crystal & system & functional & remark & result \\
\hline
wet chemical oxidation of the Si-Si bond of SiH$_2$(OH)-SiH$_2$F (Si cluster model) with aqueous H$_2$O$_2$ & 3 more waters included explicitly, 1 mol dm⁻³ etchant, oxidation proceeds stepwise & PBE0-D3(BJ)/SMD//B3LYP-D4 & this method missed its lab check; in ωB97M-V/SMD it lies below a neighboring minimum, so is no barrier from that side & ΔG‡(TS1) vs. separated reactants (Si–O formation + H transfer, 25 °C) 25.0 kJ mol⁻¹ \\
the aqueous cleavage of the Si-O bond of Si(CH3)3-OSi(OH)3 (a cluster model of a silylated oxide or low-k film) by H2O2 (keeping its O-O bond) & 3 further explicit waters, etchant at 1 mol/L, associative path & LC-ωPBE-D3(BJ)/SMD//B3LYP-D4 & this method missed its lab check; in ωB97M-V/SMD it lies below a neighboring minimum, so is no barrier from that side & Gibbs activation energy ΔG‡ of TS1 measured from the separate reactants (2 H transfers with formation of the Si-O bond, 25 °C) 137.6 kJ mol⁻¹; Gibbs free energy ΔG at 25 °C of the second transition state, involving cleavage of the Si–O bond and 2 hydrogen transfers, referenced to infinitely separated reactants 138.5 kJ mol⁻¹ \\
aqueous cleavage of the Si-Si bond of Si(OH)-Si at a corner of a ten-atom cage cut from silicon and capped with H, as on a (111) face (a cluster model of silicon) by HF & 3 additional explicit H₂O, etchant at 1 mol L⁻¹, associative reaction path & r2SCAN-D4/SMD//B3LYP-D4 & this method missed its lab check; in ωB97M-V/SMD it lies below a neighboring minimum, so is no barrier from that side & Gibbs activation energy ΔG‡ of TS1 measured from the separate reactants (2 H transfers with formation of the Si-F bond, 25 °C) 54.1 kJ mol⁻¹ \\
aqueous reaction of water with the SiGe model cluster Si(GeH$_3$)$_2$(OH)-GeH$_3$ that breaks the Si–Ge bond & associative route in pure H₂O, 3 explicit waters in addition to the reactants & ωB97M-V/SMD//B3LYP-D4 & this method missed its lab check; in ωB97M-V/SMD it lies below a neighboring minimum, so is no barrier from that side & ΔG‡(TS1) vs. separated reactants (Si–O formation + H transfer, 25 °C) 81.5 kJ mol⁻¹; G(TS4) − G(separated reactants) for H transfer at 25 °C 65.4 kJ mol⁻¹ \\